{"compound": "W2SSe2Te", "space_group": "P3m1", "method": "optB88-vdW", "calculated width of the largest electronic gap close to E_F [eV]": 0.480, "calculated energy separation between the highest filled and lowest empty states [eV]": 0.480}
{"compound": "intermetallic Hf2ZrCo3", "space_group": "P4/mmm", "method": "HSE12s", "DOS near E_F (about ±0.2 eV) [states/eV per atom]": 0.296, "DOS spin polarization near E_F [%]": 44.12}
{"compound": "intermetallic NiAgCu2In2 (11-20) surface", "space_group": "P3m1", "system": "4.4 Å film", "method": "r2SCAN", "mean nearest-neighbour distance [Å]": 2.548, "geometric slab thickness excluding atomic radii [Å]": 2.774, "smallest interatomic separation [Å]": 2.397}
{"compound": "Ca2Ru2O7", "space_group": "I41/amd", "system": "Gd substituting for Ca, 1 in 8", "method": "PBEsol", "DOS spin polarization near E_F [%]": 0.25, "maximum local spin moment [μ_B]": 6.799}
{"compound": "yttrium indium carbide Y6In2C", "space_group": "Fm-3m", "system": "Si_C defect, 1 in 4", "method": "HSE06", "substitution energy [eV]": 1.62}
{"compound": "ordered CdSe0.6Te0.4", "space_group": "Cm", "system": "As_Te defect (site 1 of 2), 1 in 6", "method": "PBEsol", "remark": "doubtful: the moment doesn't fit the electron count, so bands are partly filled on this k-mesh", "total magnetization of the cell [μ_B]": 0.518, "maximum local spin moment [μ_B]": 0.077}
{"compound": "magnesium lead tin telluride MgPbSn2Te4", "space_group": "P2/m", "system": "Sb_Pb defect, 1 in 4", "method": "HSE06", "calculated energy separation between the highest filled and lowest empty states [eV]": 0.000, "maximum local spin moment [μ_B]": 0.375}
{"compound": "Na4Ag2ICl5", "space_group": "C2/m", "method": "PBEsol", "average distance between Cl and its 6 nearest neighbours [Å]": 2.809, "average distance between I and its 6 nearest neighbours [Å]": 2.985}
{"compound": "sodium zirconium titanium fluoride NaZr2TiF11", "space_group": "C2/m", "system": "S_F defect (site 1 of 5), 1 in 22", "method": "r2SCAN", "cell parameter a [Å]": 9.308, "unit-cell parameter b [Å]": 6.642, "cell parameter along the c axis [Å]": 7.937, "avg. dopant–NN distance (2 neighbors) [Å]": 2.491, "volumetric strain based on volume per atom [%]": -2.117}
{"compound": "SrFeRhAs2", "space_group": "I-4m2", "system": "neutral Rh-on-Fe antisite, 25-atom cell", "method": "r2SCAN", "DOS near E_F (about ±0.4 eV) [states/eV per atom]": 0.459}
{"compound": "intermetallic Mo12RhPb3", "space_group": "Fm-3", "method": "MACE-MPA-0 (machine-learned potential)", "Voigt–Reuss–Hill shear modulus [GPa]": 77.74, "Hill Young's modulus E_H [GPa]": 210.6, "maximum phonon frequency at Γ (simulation cell) [cm^-1]": 213.9, "mixing energy relative to Mo3Rh and Mo3Pb in the Pm-3n structure [meV atom⁻¹]": -19.68, "Voigt-Reuss-Hill Poisson ratio ν_VRH": 0.354, "polycrystalline longitudinal sound velocity [km/s]": 5.444}
{"compound": "W2Mo2STe7", "space_group": "P3m1", "system": "neutral V_Te defect (site 5 of 7), 36-atom cell, from the pure elements", "method": "r²SCAN+rVV10", "remark": "doubtful: a reported test of magnetic order or of stability may not show what is said of it", "formation energy [eV]": 2.01}
{"compound": "lanthanum iridium cobalt silicide LaIrCoSi2", "space_group": "I-4m2", "system": "neutral Si_Co defect, 25-atom cell", "method": "r2SCAN", "mean radial shift ⟨Δr⟩ of the defect's first neighbours (negative if inward) [Å]": 0.115, "displacement d_max of the most displaced host atom [Å]": 0.116}
{"compound": "intermetallic ZrGaAl", "space_group": "Pnma", "system": "neutral Al_Zr defect, 24-atom cell", "method": "LDA", "DOS near E_F (about ±0.4 eV) [states/eV per atom]": 0.391}
{"compound": "intermetallic Mg2Sc2Ag3", "space_group": "R-3m", "method": "PET-OMat-S (machine-learned potential)", "B_0 [GPa]": 58}
{"compound": "hafnium tungsten titanium oxide HfWTi2O8", "space_group": "C222", "method": "r2SCAN", "DOS near E_F (about ±0.4 eV) [states/eV per atom]": 0.353, "DOS spin polarization near E_F [%]": 82.34, "maximum local spin moment [μ_B]": 0.597}
{"compound": "V2O3", "space_group": "Ia-3", "system": "Co substituting for V (site 1 of 2), 1 in 16", "method": "PBEsol", "substitution energy [eV]": 2.71}
{"compound": "platinum vanadium sulfide PtV2S6", "space_group": "C2/m", "method": "rVV10", "formation energy per atom [eV atom⁻¹]": -0.76}
{"compound": "PdRhSe3", "space_group": "R-3", "method": "PBEsol", "elastic stiffness constant C33 [GPa]": 121.3, "elastic stiffness constant C44 [GPa]": 26.28, "Voigt-Reuss-Hill Poisson ratio ν_VRH": 0.395, "polycrystalline longitudinal sound velocity [km/s]": 4.465, "polycrystalline transverse sound velocity [km/s]": 1.858, "Debye temperature from elastic wave velocities [K]": 233.6}
{"compound": "Rb2ThPbS4", "space_group": "P2/m", "system": "neutral S vacancy (next to 2 Pb, 3 Rb and 1 Th), 32-atom cell", "method": "r2SCAN", "calculated width of the largest electronic gap close to E_F [eV]": 1.444, "calculated energy separation between the highest filled and lowest empty states [eV]": 0.838}
{"compound": "Hf6VAs2", "space_group": "P31m", "system": "Nb substituting for Hf (12-fold site), 1 in 18", "method": "optB88-vdW", "DOS near E_F (about ±0.4 eV) [states/eV per atom]": 0.750}
{"compound": "yttrium platinum germanide Y3Pt4Ge4", "space_group": "C2/m", "system": "neutral Y_i defect, 33-atom cell", "method": "r²SCAN+D3(BJ)-ATM", "DOS near E_F (about ±0.4 eV) [states/eV per atom]": 0.351}
{"compound": "MgSbSe2I (010) surface", "space_group": "C2/m", "system": "6.1 Å film", "method": "MACE-MPA-0 (machine-learned potential)", "E_surf [J m⁻²]": 0.39}
{"compound": "Au3Ag2", "space_group": "P4/m", "system": "(110) surface, 4.5 Å film", "method": "PET-OMAD-S (machine-learned potential)", "E_surf [J m⁻²]": 1.27}